Relaxed structures from a DFT study of these cases:
- an O vacancy with added H near the interface of orthorhombic Hf0.5Zr0.5O2(100) on amorphous Al2O3
- an O vacancy near the interface of orthorhombic Hf0.5Zr0.5O2(100) on amorphous Al2O3

They can include metastable forms and reference structures, such as a clean host or a free molecule. Learned potentials proposed many of the starting structures, and made any amorphous part.

A periodic cell (Al54HHf25O180Zr25, charge +3), relaxed in r2SCAN:
285
Lattice="11.3069 0 0 0.0483 11.343 0 0 0 24.4208" pbc="T T T"
O 6.201 1.576 0.087
O 7.104 3.954 0.058
O 8.616 6.124 0.149
O 3.621 8.179 0.101
O 7.497 8.711 0.111
O 4.492 10.762 0.084
O 1.397 3.401 0.175
O 4.687 4.471 0.212
O 10.073 10.089 0.368
O 8.953 2.167 0.46
O 11.123 6.452 0.513
O 1.805 10.979 0.528
Zr 6.425 11.071 0.916
Zr 4.136 6.376 1.034
Zr 1.907 1.634 1.135
Zr 8.862 4.258 1.132
Zr 11.09 8.329 1.213
Hf 5.537 3.027 1.44
Hf 1.069 5.063 1.403
Hf 3.243 9.724 1.444
Hf 9.866 0.617 1.528
Hf 7.535 7.215 1.485
O 3.784 1.804 1.812
O 8.168 10.94 1.966
O 10.644 4.028 2.065
O 1.537 8.589 2.061
O 5.917 6.172 2.222
O 9.433 7.918 2.408
O 0.402 1.129 2.494
O 2.786 5.632 2.519
O 5.078 10.204 2.467
O 7.302 3.405 2.553
O 6.066 1.201 2.689
O 3.854 7.99 2.728
O 1.624 3.383 2.78
O 8.361 5.669 2.788
O 10.577 10.259 2.842
O 0.365 6.391 3.107
O 7.085 8.535 3.104
O 2.635 10.931 3.122
O 9.384 1.757 3.202
O 4.869 3.929 3.209
Zr 4.342 0.638 3.691
Zr 8.795 9.656 3.678
Zr 11.133 2.888 3.761
Zr 6.58 5.122 3.838
Zr 2.101 7.423 3.766
Hf 7.546 1.839 4.04
Hf 3.06 4.082 4.085
Hf 9.869 6.37 4.053
Hf 5.313 8.653 4.063
Hf 0.796 10.891 4.074
O 3.167 2.018 4.633
O 7.706 11.109 4.625
O 9.99 4.338 4.661
O 5.435 6.612 4.699
O 0.936 8.855 4.652
O 0.141 1.27 5.13
O 2.402 5.819 5.125
O 9.204 8.091 5.086
O 4.676 10.384 5.126
O 6.926 3.522 5.17
O 5.782 1.3 5.351
O 1.288 3.552 5.401
O 8.075 5.827 5.392
O 3.536 8.126 5.386
O 10.347 10.367 5.421
O 8.84 2.022 5.816
O 4.328 4.293 5.837
O 11.117 6.566 5.825
O 6.609 8.846 5.811
O 2.075 11.073 5.848
Zr 6.495 10.897 6.348
Zr 1.944 1.783 6.374
Zr 8.737 4.072 6.382
Zr 4.214 6.363 6.375
Zr 10.999 8.629 6.375
Hf 9.98 0.612 6.69
Hf 5.475 2.87 6.693
Hf 0.962 5.146 6.692
Hf 7.754 7.422 6.686
Hf 3.253 9.697 6.723
O 3.771 1.71 7.312
O 10.57 4.012 7.317
O 6.06 6.272 7.271
O 1.529 8.584 7.321
O 8.306 10.826 7.308
O 0.448 1.103 7.748
O 7.228 3.407 7.73
O 2.716 5.665 7.715
O 9.509 7.938 7.755
O 5.04 10.196 7.818
O 6.128 1.143 8.005
O 1.614 3.384 8.036
O 8.428 5.659 8.028
O 3.915 7.944 8.021
O 10.638 10.193 8.035
O 9.394 1.788 8.459
O 4.884 3.997 8.486
O 0.381 6.279 8.498
O 7.153 8.51 8.471
O 2.681 10.793 8.532
Zr 4.376 0.589 9.024
Zr 11.109 2.87 9.005
Zr 6.578 5.172 8.982
Zr 2.129 7.385 8.989
Zr 8.817 9.724 9.041
Hf 7.57 1.862 9.31
Hf 3.082 4.013 9.33
Hf 9.877 6.381 9.311
Hf 0.808 10.814 9.277
Hf 5.363 8.608 9.382
O 3.193 1.985 9.948
O 5.415 6.576 9.926
O 10.092 4.376 10.037
O 0.915 8.792 9.958
O 7.722 11.212 9.951
O 2.49 5.736 10.247
O 0.156 1.185 10.314
O 7.035 3.588 10.285
O 9.302 8.112 10.385
O 8.067 5.879 10.626
O 4.745 10.335 10.551
O 5.731 1.382 10.712
O 1.287 3.489 10.706
O 3.51 8.071 10.69
O 10.323 10.417 10.662
O 6.862 8.95 11.018
O 8.894 2.059 11.1
O 2.069 10.91 11.225
O 4.389 4.255 11.261
O 11.025 6.635 11.284
Zr 1.883 1.568 11.503
Zr 8.591 4.052 11.572
Zr 4.071 6.27 11.638
Zr 11.058 8.721 11.617
Zr 6.549 10.921 11.678
Hf 7.883 7.452 11.838
Hf 0.74 5.03 11.887
Hf 10.038 0.7 12.046
Hf 3.387 9.569 12.104
Hf 5.285 2.715 12.266
O 6.022 6.983 12.46
O 10.336 4.225 12.746
O 2.253 5.995 12.678
O 8.461 10.838 12.66
O 3.379 1.959 12.792
O 1.43 8.607 12.834
O 0.376 1.667 12.907
O 7.081 3.409 12.968
O 6.061 0.891 13.218
O 5.267 9.681 13.228
O 8.301 5.777 13.321
O 9.311 8.211 13.279
O 10.927 10.355 13.292
H 9.248 5.543 13.44
O 3.729 7.674 13.436
O 9.422 1.998 13.849
O 1.304 3.925 13.827
Al 5.412 7.751 13.928
O 2.906 10.446 13.898
Al 10.949 2.99 13.96
Al 9.26 9.937 14.029
O 4.369 3.799 14.122
Al 2.022 7.16 14.066
Al 2.821 2.94 14.168
Al 1.226 9.925 14.258
Al 7.934 2.754 14.361
O 0.198 6.42 14.511
Al 6.507 0.263 14.814
O 5.826 6.072 14.784
Al 10.105 7.451 14.865
Al 4.285 9.983 14.999
Al 7.549 5.722 15.061
Al 4.374 5.141 15.225
O 7.934 10.462 15.174
O 2.684 5.8 15.281
O 1.623 8.43 15.317
Al 0.935 4.98 15.426
O 7.097 1.746 15.459
O 8.12 4.12 15.484
O 5.471 8.553 15.469
O 10.201 9.111 15.479
O 2.213 2.271 15.579
O 10.803 3.851 15.603
O 0.843 11.025 15.657
O 8.823 6.71 15.787
O 5.155 11.316 15.792
Al 1.631 1.007 16.535
O 3.329 9.898 16.501
Al 9.412 3.904 16.746
Al 11.144 10.024 16.693
Al 8.282 10.244 16.933
O 4.385 4.862 16.963
Al 2.288 8.625 16.973
Al 6.15 8.125 17.059
Al 7.347 1.933 17.172
O 1.167 5.228 17.241
O 6.678 6.373 17.319
O 9.088 2.267 17.352
O 7.867 8.609 17.392
O 9.85 10.871 17.46
Al 4.375 11.009 17.483
Al 2.905 5.631 17.588
O 7.308 0.224 17.682
O 2.808 0.654 17.809
O 0.441 1.365 17.798
O 6.44 3.197 17.79
Al 8.592 6.892 17.762
O 3.159 7.35 17.763
Al 5.904 4.809 17.901
O 0.837 9.2 17.871
O 5.354 9.405 17.934
O 9.081 5.085 18
O 10.371 7.202 18.238
Al 10.086 1.126 18.351
Al 0.208 5.867 18.605
O 5.093 0.319 18.974
Al 1.663 1.092 19.176
Al 0.093 8.349 19.328
Al 6.918 0.103 19.411
O 3.141 5.344 19.361
O 1.254 6.998 19.473
Al 5.036 9.211 19.628
O 1.708 2.849 19.748
O 5.878 4.914 19.654
O 8.002 6.798 19.685
O 10.229 2.171 19.822
O 10.885 4.77 19.824
Al 3.09 7.244 19.807
O 5.04 7.465 19.843
O 8.868 0.218 19.885
O 3.258 9.19 19.857
Al 9.075 5.128 19.993
O 0.545 11.191 19.983
O 9.851 8.907 20.139
O 6.856 1.62 20.321
O 4.48 2.824 20.335
O 8.118 3.715 20.31
Al 3.083 3.866 20.281
Al 6.331 6.429 20.343
O 6.464 10.029 20.334
Al 4.466 1.07 20.429
Al 0.13 3.232 20.441
O 2.79 0.535 20.48
Al 6.289 3.364 20.5
Al 8.627 2.006 20.63
Al 2.08 10.242 20.748
Al 10.275 10.595 20.659
O 0.85 8.939 20.976
Al 8.924 7.713 21.152
O 9.307 6.006 21.577
O 3.055 7.173 21.8
O 5.023 0.295 21.948
O 2.541 4.295 21.956
O 7.745 8.709 22.036
O 0.248 2.771 22.142
O 6.428 6.239 22.074
Al 6.343 10.301 22.088
O 6.253 3.495 22.296
O 8.758 2.055 22.391
O 0.47 6.355 22.434
Al 0.283 8.113 22.413
O 2.791 10.112 22.419
O 10.29 10.584 22.404
O 5.301 8.897 22.521
Al 2.132 5.905 22.64
Al 3.6 8.565 22.796
Al 1.819 2.985 22.936
O 9.875 8 22.901
Al 3.667 0.148 23.098
Al 6.584 7.777 23.101
Al 10.062 6.005 23.296
O 2.752 1.599 23.4
Al 7.327 2.468 23.418
Al 10.202 2.47 23.407
Al 6.054 4.963 23.401
Al 8.85 9.594 23.401
O 7.449 10.886 23.366
O 10.035 4.225 23.772
O 0.821 8.945 23.83
Al 0.253 10.687 23.812
O 11.15 1.104 24.236
O 5.918 6.68 24.324
O 2.408 5.838 24.371

A periodic cell (Al54HHf25O180Zr25, charge +2, net moment 1 μB), relaxed in r2SCAN:
285
Lattice="11.3069 0 0 0.0483 11.343 0 0 0 24.4208" pbc="T T T"
O 6.201 1.589 0.097
O 7.106 3.967 0.073
O 3.625 8.188 0.104
O 7.509 8.707 0.107
O 4.493 10.765 0.083
O 1.407 3.414 0.169
O 4.688 4.479 0.214
O 8.622 6.13 0.157
O 10.075 10.098 0.372
O 8.939 2.175 0.454
O 11.13 6.461 0.508
O 1.811 10.996 0.522
Zr 6.416 11.093 0.94
Zr 4.139 6.387 1.043
Zr 1.904 1.65 1.142
Zr 8.861 4.269 1.147
Zr 11.089 8.335 1.223
Hf 1.071 5.072 1.409
Hf 9.86 0.628 1.54
Hf 5.535 3.041 1.454
Hf 7.537 7.225 1.495
Hf 3.242 9.736 1.454
O 3.782 1.814 1.809
O 8.164 10.948 1.966
O 10.647 4.031 2.062
O 1.536 8.602 2.061
O 5.919 6.176 2.222
O 9.43 7.931 2.413
O 0.4 1.142 2.497
O 2.785 5.644 2.522
O 5.074 10.219 2.473
O 7.299 3.416 2.57
O 6.06 1.214 2.7
O 3.852 8.003 2.729
O 1.622 3.396 2.783
O 8.359 5.68 2.79
O 10.566 10.278 2.849
O 0.358 6.405 3.1
O 7.079 8.544 3.108
O 2.63 10.94 3.124
O 9.375 1.768 3.207
O 4.862 3.94 3.216
Zr 4.335 0.649 3.712
Zr 8.79 9.669 3.697
Zr 11.132 2.899 3.776
Zr 2.098 7.435 3.778
Zr 6.575 5.136 3.854
Hf 7.54 1.853 4.066
Hf 3.055 4.091 4.103
Hf 9.865 6.382 4.066
Hf 5.308 8.663 4.08
Hf 0.79 10.903 4.09
O 3.152 2.025 4.631
O 0.92 8.864 4.646
O 7.696 11.12 4.629
O 9.979 4.347 4.661
O 5.417 6.62 4.695
O 0.127 1.283 5.137
O 2.39 5.829 5.128
O 9.192 8.104 5.092
O 4.667 10.397 5.133
O 6.916 3.541 5.194
O 5.777 1.314 5.363
O 1.282 3.56 5.405
O 8.069 5.845 5.385
O 3.527 8.136 5.384
O 10.339 10.38 5.429
O 8.822 2.031 5.831
O 4.317 4.296 5.846
O 11.102 6.574 5.82
O 6.594 8.855 5.819
O 2.061 11.082 5.849
Zr 1.928 1.792 6.397
Zr 8.723 4.094 6.402
Zr 4.202 6.372 6.394
Zr 10.984 8.639 6.387
Zr 6.486 10.912 6.374
Hf 9.961 0.623 6.715
Hf 5.471 2.881 6.729
Hf 0.941 5.151 6.711
Hf 7.737 7.429 6.705
Hf 3.243 9.704 6.738
O 3.767 1.706 7.303
O 10.557 3.997 7.311
O 6.055 6.266 7.255
O 1.512 8.591 7.307
O 8.296 10.817 7.31
O 2.702 5.668 7.717
O 0.432 1.11 7.755
O 7.233 3.421 7.778
O 9.491 7.961 7.769
O 5.034 10.202 7.829
O 6.134 1.156 8.023
O 1.589 3.39 8.044
O 8.422 5.677 8.005
O 3.882 7.963 8.01
O 10.626 10.203 8.038
O 9.373 1.78 8.487
O 4.87 3.981 8.493
O 0.344 6.295 8.471
O 7.134 8.508 8.495
O 2.668 10.793 8.528
Zr 4.374 0.589 9.033
Zr 11.078 2.883 9.038
Zr 6.576 5.18 9.01
Zr 2.094 7.388 8.993
Zr 8.821 9.723 9.061
Hf 3.064 4.011 9.345
Hf 9.843 6.412 9.337
Hf 0.797 10.819 9.292
Hf 7.56 1.9 9.386
Hf 5.342 8.591 9.406
O 5.312 6.552 9.833
O 3.164 1.967 9.924
O 0.875 8.791 9.937
O 10.054 4.404 10.022
O 7.711 11.204 9.966
O 2.396 5.726 10.242
O 0.138 1.192 10.324
O 6.971 3.616 10.378
O 9.255 8.132 10.433
O 8.014 5.925 10.565
O 4.702 10.344 10.584
O 5.725 1.368 10.694
O 1.273 3.471 10.713
O 3.46 8.075 10.683
O 10.307 10.429 10.665
O 8.863 2.087 11.144
O 6.743 8.919 11.072
O 4.311 4.229 11.232
O 11.034 6.636 11.248
O 2.034 10.892 11.211
Zr 1.879 1.558 11.512
Zr 4.028 6.256 11.628
Zr 11.014 8.726 11.627
Zr 8.589 4.208 11.662
Zr 6.549 10.902 11.673
Hf 0.744 5.043 11.874
Hf 7.823 7.425 11.96
Hf 10.012 0.73 12.057
Hf 3.353 9.556 12.101
Hf 5.327 2.746 12.216
O 5.859 6.825 12.325
O 10.41 4.126 12.681
O 2.257 5.99 12.709
O 8.447 10.812 12.664
O 3.41 1.954 12.751
O 1.424 8.61 12.828
O 0.397 1.629 12.926
O 7.093 3.392 12.992
O 8.283 5.765 13.143
O 6.057 0.891 13.199
O 9.44 8.192 13.238
O 10.906 10.362 13.301
O 5.232 9.711 13.367
O 3.759 7.715 13.465
Al 5.549 7.746 13.848
O 9.448 1.96 13.883
O 1.35 3.895 13.862
O 2.827 10.527 13.857
Al 10.974 2.973 13.951
Al 9.244 9.886 14.019
O 4.403 3.779 14.098
Al 2.05 7.172 14.069
Al 2.864 2.906 14.153
Al 1.176 9.937 14.235
Al 7.955 2.726 14.358
O 0.26 6.411 14.516
Al 6.514 0.246 14.78
Al 7.653 5.702 14.794
O 5.893 6.052 14.783
Al 10.108 7.384 14.791
Al 4.189 10.101 14.925
Al 4.449 5.115 15.197
O 7.926 10.445 15.18
O 2.752 5.804 15.309
O 1.634 8.454 15.309
O 8.134 4.117 15.441
Al 0.963 4.968 15.405
O 7.098 1.725 15.453
O 10.189 9.057 15.477
O 2.318 2.174 15.559
O 10.83 3.841 15.598
O 5.232 8.357 15.62
O 0.823 11.009 15.67
O 8.838 6.652 15.754
O 5.181 11.283 15.794
H 4.438 7.909 15.986
Al 1.644 0.977 16.532
O 3.324 9.923 16.479
Al 9.413 3.921 16.7
Al 11.115 9.992 16.673
O 4.441 4.859 16.947
Al 8.293 10.261 16.927
Al 2.256 8.664 16.968
Al 7.361 1.934 17.158
O 1.198 5.226 17.223
Al 6.227 8.102 17.202
O 9.101 2.277 17.326
O 7.916 8.612 17.387
Al 2.942 5.652 17.504
O 6.685 6.402 17.453
O 9.859 10.883 17.456
Al 4.39 11.011 17.483
O 7.317 0.228 17.692
Al 8.626 6.851 17.709
O 3.214 7.383 17.657
O 2.813 0.63 17.824
O 0.465 1.383 17.794
O 6.464 3.188 17.812
Al 5.938 4.805 17.911
O 0.821 9.211 17.875
O 5.376 9.416 17.946
O 9.093 5.068 17.994
O 10.39 7.184 18.242
Al 10.105 1.152 18.321
Al 0.248 5.863 18.588
O 5.1 0.315 18.986
Al 1.674 1.097 19.178
O 3.167 5.367 19.311
Al 0.099 8.344 19.329
Al 6.936 0.116 19.423
O 1.3 7.017 19.427
Al 5.042 9.239 19.649
O 1.725 2.86 19.742
O 5.883 4.911 19.671
O 8.033 6.798 19.705
O 10.242 2.176 19.81
O 10.913 4.784 19.819
Al 3.119 7.242 19.81
O 5.063 7.484 19.835
O 3.263 9.192 19.841
O 8.87 0.223 19.899
Al 9.096 5.139 19.991
O 0.557 11.192 19.988
O 9.864 8.91 20.141
O 6.864 1.63 20.334
O 4.487 2.833 20.338
O 8.137 3.725 20.316
Al 3.1 3.892 20.255
Al 6.354 6.431 20.335
O 6.479 10.042 20.345
Al 4.472 1.081 20.436
Al 0.144 3.238 20.434
O 2.798 0.538 20.486
Al 6.304 3.37 20.515
Al 8.64 2.014 20.632
Al 2.084 10.243 20.746
Al 10.28 10.602 20.658
O 0.866 8.927 20.974
Al 8.936 7.711 21.157
O 9.332 6.004 21.588
O 3.078 7.175 21.794
O 2.551 4.313 21.937
O 5.026 0.3 21.953
O 7.756 8.713 22.036
O 0.258 2.784 22.137
O 6.436 6.245 22.072
Al 6.351 10.314 22.101
O 6.271 3.498 22.309
O 8.773 2.062 22.392
O 0.486 6.37 22.432
Al 0.288 8.127 22.421
O 2.802 10.11 22.413
O 10.305 10.587 22.404
O 5.312 8.902 22.517
Al 2.145 5.916 22.64
Al 3.613 8.569 22.803
Al 1.834 3 22.928
O 9.882 8.006 22.908
Al 3.667 0.153 23.102
Al 6.595 7.78 23.101
Al 10.072 6.011 23.306
O 2.757 1.609 23.391
Al 7.351 2.473 23.444
Al 10.211 2.483 23.41
Al 6.059 4.97 23.407
Al 8.852 9.598 23.41
O 7.456 10.894 23.376
O 10.043 4.232 23.781
O 0.826 8.958 23.836
Al 0.254 10.699 23.822
O 11.147 1.117 24.243
O 5.918 6.687 24.322
O 2.414 5.847 24.37

A periodic cell (Al54HHf25O180Zr25, charge +2, net moment 1 μB), relaxed in r2SCAN:
285
Lattice="11.3069 0 0 0.0483 11.343 0 0 0 24.4208" pbc="T T T"
O 6.2 1.588 0.095
O 7.102 3.964 0.067
O 3.62 8.189 0.103
O 7.501 8.714 0.113
O 4.485 10.775 0.088
O 1.396 3.41 0.176
O 4.686 4.48 0.215
O 8.615 6.133 0.154
O 10.07 10.099 0.371
O 8.945 2.178 0.463
O 11.121 6.459 0.516
O 1.799 10.991 0.53
Zr 6.419 11.085 0.924
Zr 4.135 6.387 1.039
Zr 1.903 1.645 1.141
Zr 8.859 4.269 1.14
Zr 11.086 8.336 1.216
Hf 1.067 5.072 1.411
Hf 3.239 9.735 1.448
Hf 9.86 0.628 1.535
Hf 5.535 3.039 1.45
Hf 7.533 7.225 1.492
O 3.78 1.817 1.813
O 8.162 10.95 1.966
O 10.641 4.033 2.068
O 1.534 8.597 2.059
O 5.916 6.178 2.225
O 9.43 7.93 2.414
O 0.397 1.143 2.499
O 2.784 5.643 2.523
O 5.074 10.215 2.47
O 7.299 3.416 2.568
O 6.06 1.215 2.7
O 3.852 8.001 2.726
O 1.619 3.397 2.787
O 8.357 5.679 2.792
O 10.569 10.275 2.845
O 0.358 6.399 3.107
O 7.081 8.543 3.11
O 2.63 10.942 3.122
O 9.375 1.765 3.212
O 4.864 3.939 3.217
Zr 4.336 0.65 3.703
Zr 8.79 9.671 3.688
Zr 11.128 2.901 3.773
Zr 2.097 7.433 3.772
Zr 6.575 5.135 3.85
Hf 7.538 1.852 4.062
Hf 3.056 4.091 4.099
Hf 9.862 6.383 4.063
Hf 5.307 8.662 4.072
Hf 0.789 10.906 4.082
O 3.155 2.025 4.633
O 0.92 8.867 4.643
O 7.694 11.12 4.627
O 9.98 4.349 4.669
O 5.421 6.62 4.699
O 0.13 1.284 5.138
O 2.391 5.827 5.125
O 9.194 8.107 5.093
O 4.67 10.396 5.127
O 6.918 3.541 5.195
O 5.777 1.314 5.366
O 1.282 3.559 5.408
O 8.068 5.847 5.391
O 3.526 8.136 5.375
O 10.336 10.386 5.42
O 8.823 2.033 5.834
O 4.322 4.295 5.848
O 11.103 6.577 5.82
O 6.596 8.854 5.822
O 2.062 11.084 5.846
Zr 1.935 1.792 6.391
Zr 8.72 4.095 6.403
Zr 4.203 6.371 6.387
Zr 10.985 8.644 6.373
Zr 6.489 10.911 6.368
Hf 9.971 0.63 6.707
Hf 5.476 2.881 6.729
Hf 0.938 5.151 6.704
Hf 7.74 7.432 6.706
Hf 3.25 9.706 6.724
O 3.768 1.715 7.311
O 10.552 3.996 7.322
O 6.057 6.275 7.267
O 1.516 8.588 7.295
O 8.305 10.825 7.304
O 2.698 5.669 7.707
O 0.437 1.118 7.758
O 7.234 3.418 7.783
O 9.498 7.966 7.772
O 5.034 10.203 7.811
O 6.136 1.151 8.027
O 1.588 3.388 8.045
O 8.427 5.678 8.015
O 3.889 7.959 7.993
O 10.648 10.21 8.023
O 9.374 1.769 8.5
O 4.873 3.987 8.495
O 0.341 6.298 8.47
O 7.149 8.519 8.505
O 2.672 10.79 8.524
Zr 4.378 0.577 9.034
Zr 11.082 2.881 9.039
Zr 6.576 5.184 9.013
Zr 2.09 7.402 8.962
Zr 8.846 9.74 9.038
Hf 3.067 3.991 9.335
Hf 9.848 6.423 9.338
Hf 0.806 10.832 9.292
Hf 7.558 1.878 9.394
Hf 5.348 8.58 9.391
O 3.172 1.962 9.936
O 5.303 6.55 9.852
O 0.879 8.797 9.93
O 7.693 11.159 9.975
O 10.087 4.415 10.054
O 2.387 5.721 10.217
O 0.148 1.2 10.33
O 6.978 3.612 10.372
O 9.264 8.163 10.438
O 4.721 10.33 10.544
O 8.032 5.931 10.572
O 3.441 8.08 10.65
O 5.726 1.353 10.709
O 1.277 3.471 10.718
O 10.33 10.441 10.656
O 8.859 2.082 11.148
O 6.665 8.801 11.129
O 4.301 4.227 11.238
O 2.053 10.904 11.224
O 11.01 6.649 11.259
Zr 1.881 1.564 11.528
Zr 3.912 6.253 11.575
Zr 11.052 8.745 11.635
Zr 8.584 4.2 11.657
Zr 6.532 10.861 11.706
Hf 0.68 5.02 11.875
Hf 7.926 7.459 11.957
Hf 10.014 0.722 12.058
Hf 3.382 9.559 12.108
Hf 5.311 2.723 12.218
O 5.926 6.568 12.348
O 8.465 10.763 12.637
O 10.372 4.118 12.713
O 2.194 5.999 12.68
O 3.412 1.956 12.78
O 1.453 8.606 12.832
O 0.388 1.632 12.93
H 6.171 5.787 12.873
O 7.068 3.419 12.995
O 6.1 0.89 13.204
O 8.259 5.776 13.157
O 5.246 9.72 13.236
O 3.825 7.645 13.345
O 9.478 8.195 13.253
O 10.94 10.364 13.298
O 1.331 3.903 13.844
O 9.432 1.948 13.884
Al 5.582 7.804 13.868
O 2.903 10.446 13.9
Al 10.965 2.961 13.975
Al 9.277 9.902 14.032
O 4.393 3.828 14.095
Al 2.066 7.159 14.07
Al 2.863 2.941 14.164
Al 1.225 9.926 14.259
Al 7.943 2.733 14.359
O 0.263 6.41 14.525
Al 6.512 0.264 14.81
Al 7.695 5.712 14.847
O 5.927 6.048 14.76
Al 10.142 7.403 14.822
Al 4.268 9.964 15.013
Al 4.442 5.166 15.209
O 7.961 10.488 15.172
O 2.741 5.815 15.279
O 1.68 8.435 15.311
O 8.157 4.118 15.443
Al 0.966 4.97 15.413
O 7.077 1.756 15.466
O 5.354 8.505 15.474
O 10.223 9.076 15.478
O 2.281 2.226 15.565
O 10.835 3.837 15.613
O 0.845 11.016 15.669
O 8.862 6.675 15.764
O 5.17 11.294 15.792
Al 1.658 0.992 16.535
O 3.31 9.94 16.525
Al 9.416 3.921 16.721
Al 11.14 10.006 16.69
O 4.426 4.878 16.95
Al 8.288 10.257 16.927
Al 6.14 8.13 17.032
Al 2.301 8.636 16.979
Al 7.355 1.946 17.172
O 1.198 5.234 17.23
O 9.099 2.278 17.338
O 7.871 8.617 17.349
O 6.66 6.425 17.404
O 9.86 10.873 17.463
Al 4.388 11.023 17.487
Al 2.938 5.642 17.56
O 7.321 0.236 17.689
Al 8.576 6.887 17.721
O 2.827 0.679 17.829
O 0.461 1.374 17.792
O 6.462 3.21 17.81
O 3.167 7.362 17.776
Al 5.938 4.831 17.901
O 0.836 9.189 17.871
O 5.364 9.415 17.932
O 9.058 5.083 17.993
O 10.368 7.189 18.242
Al 10.102 1.142 18.327
Al 0.227 5.868 18.591
O 5.105 0.329 18.98
Al 1.673 1.102 19.179
O 3.152 5.347 19.346
Al 0.09 8.341 19.326
Al 6.928 0.109 19.418
O 1.257 6.997 19.48
Al 5.04 9.214 19.623
O 5.884 4.918 19.662
O 8.01 6.809 19.699
O 10.236 2.166 19.816
O 1.712 2.858 19.755
O 10.888 4.77 19.804
Al 3.095 7.247 19.799
O 8.865 0.217 19.901
O 5.034 7.474 19.868
O 3.26 9.201 19.854
Al 9.077 5.141 19.977
O 0.554 11.197 19.984
O 9.855 8.911 20.14
O 6.861 1.627 20.33
O 4.485 2.831 20.343
O 8.132 3.721 20.316
Al 3.09 3.877 20.277
Al 6.335 6.438 20.338
O 6.463 10.035 20.338
Al 4.472 1.078 20.432
Al 0.129 3.237 20.436
O 2.795 0.543 20.491
Al 6.299 3.372 20.5
Al 8.633 2.009 20.631
Al 2.082 10.248 20.746
Al 10.281 10.599 20.657
O 0.851 8.943 20.977
Al 8.923 7.714 21.146
O 9.321 6.009 21.576
O 3.056 7.18 21.805
O 5.026 0.304 21.954
O 2.545 4.306 21.955
O 7.75 8.715 22.039
O 0.245 2.785 22.141
O 6.433 6.247 22.075
Al 6.343 10.309 22.092
O 6.262 3.502 22.301
O 8.762 2.061 22.395
O 0.473 6.364 22.44
Al 0.283 8.122 22.415
O 2.792 10.117 22.42
O 10.295 10.589 22.405
O 5.306 8.906 22.533
Al 2.134 5.914 22.643
Al 3.604 8.571 22.797
Al 1.819 2.996 22.934
O 9.877 8.005 22.909
Al 3.664 0.156 23.097
Al 6.588 7.783 23.102
Al 10.063 6.013 23.296
O 2.747 1.607 23.399
Al 7.333 2.477 23.427
Al 10.202 2.481 23.41
Al 6.056 4.972 23.403
Al 8.849 9.598 23.403
O 7.448 10.892 23.372
O 10.033 4.234 23.778
O 0.819 8.955 23.834
Al 0.249 10.696 23.817
O 11.144 1.115 24.241
O 5.916 6.688 24.327
O 2.407 5.846 24.375
